compound  space group  case  method  remark  result  measured
CrMnO4  #65  -  DFT-r2SCAN  -  electronic density of states near the Fermi level (within about 0.4 eV) 0.235 states/eV per atom; spin polarization near E_F -93.05 %; max. atomic spin moment m_s 2.329 μ_B  -
HfSi3O8  #5  neutral silicon vacancy defect (Vac_Si) (site 2 of 2), 24-atom host supercell  DFT-PBEsol  -  calculated largest spacing between adjacent energy levels near the Fermi level 3.342 eV; calculated occupied-unoccupied gap 3.342 eV  -
Cu  -  (0001) film, about 15 Å thick  DFT-PBEsol  -  electronic density of states near the Fermi level (within about 0.2 eV) 0.342 states/eV per atom  -
Ga2AlAs2Sb  #156  -  DFT-PBE  doubtful  arithmetic mean of the Voigt and Reuss shear moduli 30.38 GPa; VRH Young's modulus 77.42 GPa; C11 99.49 GPa; C12 44.16 GPa; C13 27.46 GPa; C33 117.3 GPa  -
SnSi2Ge3  P1  neutral Si-on-Ge antisite (site 1 of 6), 24-atom cell, from the pure elements  RPBE  doubtful: it includes the strain energy of another functional's geometry  E_f 0.04 eV  -
PdAuSn8  C222  (010) surface, 17.6 Å film  DFT-PBE  -  surface energy per unit area 0.35 J m⁻²  -
ordered PbSe0.6Te0.4 (1 0 0) surface  #12  film thickness 12.7 Å  PET-OMat-S (machine-learned potential)  -  surface energy per unit area 0.29 J m⁻²  -
ordered MoS1.5Se0.5  #8  two-dimensional crystal, 1 layer thick  HSE06@PBE  -  calculated E_g (direct) 2.112 eV  -
ZnNiTe2  #164  -  DFT-r2SCAN  doubtful: it includes the strain energy of another functional's geometry  heat of formation -0.08 eV atom⁻¹  -
hawleyite (CdS)  -  (1 1 0) slab, film thickness 12.4 Å  DFT-PBEsol  -  calculated E_g (direct) 1.440 eV  bulk CdS (sphalerite, F-43m): band gap 2.42 eV (298 K)
ordered SnS1.5Te0.5  #156  -  PBE+D3(BJ)  -  electronic density of states near the Fermi level (within about 0.4 eV) 0.264 states/eV per atom  -
GeBiScTe4  -  sheet  DFT-HSE06  doubtful  ionization potential (IP) 6.12 eV  -
Al4Ga3P5As2  #160  lead incorporated on the aluminum sublattice (Pb_Al) (site 4 of 4), doped with 25% lead  PBE+D3(BJ)  -  calculated largest spacing between adjacent energy levels near the Fermi level 0.301 eV; calculated occupied-unoccupied gap 0.000 eV  -
ZrZnP  #157  sulfur incorporated on the phosphorus sublattice (S_P) (next to 3 Zn and 6 Zr), site fraction 1/9  DFT (LDA)  doubtful: it includes the strain energy of another functional's geometry  substitutional energy 0.45 eV  -
InAlAsSb  R3m  (11-20) surface, 8.8 Å film  SevenNet-l3i5 (machine-learned potential)  -  surface energy per unit area 0.45 J m⁻²  -
PdNiSi2  P21/m  -  DFT-PBEsol  -  a-axis length 5.360 Å; lattice constant b 3.395 Å; unit-cell edge length c 5.842 Å; calculated density 6.913 g/cm3; average nearest-neighbour interatomic distance 2.330 Å; lattice parameter β (conventional cell) 90.44 deg  -